Computed values

intermediate of the gas-phase ligand exchange Rh(Me-amd)(CO)2 + SiH3N(CH3)2 → Rh(N(CH3)2)(CO)2 + SiH3N(C(CH3)(NCH3))(CH3), singlet, with both the old and the new bonds; Me-amd: N,N'-dimethylacetamidinate | ωB97X-D3(BJ) | length of the Rh–N bond that is cleaved in the reaction: 2.09 angstrom | Mayer bond order of the reaction's scissile Rh–N bond: 0.34 | length of the Si–N bond that is cleaved in the reaction: 1.99 angstrom | Mayer bond order of the reaction's scissile Si–N bond: 0.61 | d(Rh–N) for the bond formed by the reaction: 2.11 angstrom | Rh-N MBO (bond formed on reaction): 0.37